Q: What does r2SCAN+rVV10 give for a silicon dangling bond with three oxygen back bonds near the interface between SiO2 and the polar surfaces of 4H-SiC (4.6 Å into the amorphous SiO2 from interface 1, the Si face, (0001), of 4H-SiC against SiO2, total charge 0, reaction: Si-F + H2O → Si-OH + HF) (remark: one path at one site in one model; not checked against measurements)?
A: The energy of the initial state with respect to a lone neutral passivated site and a free H2O molecule is -0.48 eV and the FS energy vs. lone neutral passivated center and H2O(g) is -0.06 eV.

Task: estimate the HISS result for a Si dangling bond (backed by two N and one O) near the interface of Si2N2O on Si(001) (3.4 Å into the amorphous Si2N2O from interface 2, total charge 0, reaction: Si-H + H2O → Si-OH + H2) (remark: one path at one site in one model; not checked against measurements).
Answer: energy of the initial state with respect to a lone neutral passivated site and a free H2O molecule 0.46 eV, E(TS) w.r.t. isolated passivated site (q = 0) + gas-phase H2O 2.52 eV and FS energy vs. lone neutral passivated center and H2O(g) -0.04 eV

Q: What does HSE06 give for a Si dangling bond (backed by three Si, a model of the Pb1 centre) near the interface of SiO2 on (001)-oriented Si (0.6 Å into the Si from interface 2, total charge 0, reaction: Si-H + H2O → Si-OH + H2) (remark: one path at one site in one model; not checked against measurements)?
A: The energy of the initial state with respect to a lone neutral passivated site and a free H2O molecule is 0.19 eV and the E(TS) w.r.t. isolated passivated site (q = 0) + gas-phase H2O is 1.68 eV.

Q: What does HSE06 give for a Si dangling bond (backed by three Si, a model of the Pb1 centre) near the interface of Si4O5N2 on (001)-oriented Si (1.0 Å into the Si from interface 2, total charge 0, reaction: among the atoms of Si-F + H2O, a step that breaks Si-F and Si-O and forms Si-O and Si-F) (remark: one path at one site in one model; not checked against measurements)?
A: The energy of the initial state with respect to a lone neutral passivated site and a free H2O molecule is -0.11 eV and the FS energy vs. lone neutral passivated center and H2O(g) is 0.74 eV.

Q: What does r2SCAN give for a near-interface As dangling bond backed by Al, Ga and In (one each) in an Al2O3 on As-terminated In0.5Ga0.5As(001) stack (1.0 Å into the In0.5Ga0.5As from interface 2, the lower As-terminated (001) face of In0.5Ga0.5As against Al2O3, total charge 0, reaction: As-H + H2O → As-OH + H2) (remark: one path at one site in one model; an end point may not be fully relaxed; the path dips below its start; not checked against measurements)?
A: The energy of the initial state with respect to a lone neutral passivated site and a free H2O molecule is -0.18 eV.

Q: What does RPBE give for a Si dangling bond (backed by two Si and one Ge, a centre of the Pb family) near the interface of SiO2 on Si0.75Ge0.25(001) with the in-plane lattice parameter of the Si0.75Ge0.25 fixed to that of Si (0.9 Å into the Si0.75Ge0.25 from interface 1, total charge 0, reaction: Si-H + H2O → Si-OH + H2) (remark: one path at one site in one model; an end point may not be fully relaxed; the reactants have a lower arrangement; not checked against measurements)?
A: The energy of the initial state with respect to a lone neutral passivated site and a free H2O molecule is 0.67 eV.

Task: estimate the r2SCAN result for Ge_2O≡Ge dangling bond near the Ge(001)/GeO2 interface (0.9 Å into the Ge from interface 1, total charge 0, reaction: Ge-H + H2O → Ge-OH + H2) (remark: one path at one site in one model; an end point may not be fully relaxed; the path dips below its start; not checked against measurements).
Answer: energy of the initial state with respect to a lone neutral passivated site and a free H2O molecule 0.26 eV

Q: What does r2SCAN+rVV10 give for a Si dangling bond (backed by two Si and one O) near the interface of HfO2/SiO2 on Si(001) (0.6 Å into the Si from interface 1, the upper (001) face of Si against SiO2, total charge 0, reaction: Si-H + H2O → Si-OH + H2) (remark: one path at one site in one model; not checked against measurements)?
A: The energy of the initial state with respect to a lone neutral passivated site and a free H2O molecule is -1.84 eV and the E(TS) w.r.t. isolated passivated site (q = 0) + gas-phase H2O is 1.39 eV.

Task: estimate the r2SCAN result for an unsaturated bond on a Si atom bonded to three other Si atoms, close to the interface of Al2O3 on Si(001) (0.9 Å into the Si from interface 1, the upper (001) face of Si against Al2O3, total charge 0, reaction: Si-H + H2O → Si-OH + H2) (remark: one path at one site in one model; not checked against measurements).
Answer: energy of the initial state with respect to a lone neutral passivated site and a free H2O molecule 0.09 eV and FS energy vs. lone neutral passivated center and H2O(g) -0.22 eV

Q: What does r2SCAN+rVV10 give for a Si dangling bond (backed by two Ge and one Si) near the interface of HfO2/SiO2 on Si0.75Ge0.25(001) strained to Si (0.6 Å into the Si0.75Ge0.25 from interface 4, the lower (001) face of Si0.75Ge0.25 against SiO2, total charge 0, reaction: Si-F + H2O → Si-OH + HF) (remark: one path at one site in one model; not checked against measurements)?
A: The energy of the initial state with respect to a lone neutral passivated site and a free H2O molecule is 0.01 eV, the E(TS) w.r.t. isolated passivated site (q = 0) + gas-phase H2O is 1.60 eV and the FS energy vs. lone neutral passivated center and H2O(g) is 0.27 eV.